Formula, Symmetry, System, Method, Result
triclinic Bi2 O21 S6, P-1, "Li interstitial defect, under the most favorable growth conditions for the defect", r2SCAN+rVV10 with HSE06 band edges, E_form (EF at midgap) 0.77 eV
tetragonal As4 Mg1 Sn2 Zn1, I-4, "(1 1 0) surface, outermost layer As, subsurface MgSn, from the bulk band edges", r2SCAN+rVV10, ionisation energy 5.1 eV
LiScO2, I41/amd, "Pr on Li's site, in the growth that favours it most", r2SCAN with HSE06 band edges, "formation energy (charge -4, Fermi level at VBM) 25.11 eV"
cubic Cd4 Se1 Te3, P-43m, vanadium substituting for Cd, HSE, charge-state transition level (+/0) referenced to the VBM 0.62 eV; charge-state transition level (+/0) under the CBM 0.82 eV